RPBE run on Ag1 Mg5 [P-6m2], (10-10) facet finished: RPBE adsorption energy of Cl = -1.77 eV, *OH adsorption energy ΔE from RPBE = -1.36 eV, difference in adsorption energy (Cl minus OH) calculated with the RPBE functional = -0.41 eV
RPBE run on Au5 Hg2 Mg4 [I4/mmm], (0 0 1) facet (remark: relaxed again to a volume 8% larger than its try's) finished: RPBE adsorption energy of Cl = 0.20 eV
RPBE run on Mg2Cu3Ge [P63/mmc], (10-12) surface finished: RPBE adsorption energy of Cl = -1.67 eV, *OH adsorption energy ΔE from RPBE = -0.94 eV, difference in adsorption energy (Cl minus OH) calculated with the RPBE functional = -0.73 eV
RPBE run on N21 Ti16 [C2/m], (0 0 1) facet, slab: large finished: RPBE adsorption energy of Cl = 0.09 eV
RPBE run on Al2 Ge2 Mg1 [P-3m1], (0001) facet, slab: large finished: RPBE adsorption energy of Cl = -2.21 eV, *OH adsorption energy ΔE from RPBE = -1.68 eV, difference in adsorption energy (Cl minus OH) calculated with the RPBE functional = -0.53 eV
RPBE run on B2 IrAl [Pm-3m], (110) surface finished: RPBE adsorption energy of Cl = -0.71 eV
RPBE run on C1 Mg2 V2 [P-3m1], (0001) facet, slab: large (remark: relaxed again to a volume 9% larger than its try's) finished: RPBE adsorption energy of Cl = -1.75 eV, *OH adsorption energy ΔE from RPBE = -1.47 eV, difference in adsorption energy (Cl minus OH) calculated with the RPBE functional = -0.28 eV
RPBE run on MgPt2Ga [I4/mmm], (112) surface finished: RPBE adsorption energy of Cl = -0.63 eV
RPBE run on Hf2 Re1 Zn1 [Fm-3m], (1 1 1) facet finished: RPBE adsorption energy of Cl = -2.05 eV, *OH adsorption energy ΔE from RPBE = -1.51 eV, difference in adsorption energy (Cl minus OH) calculated with the RPBE functional = -0.53 eV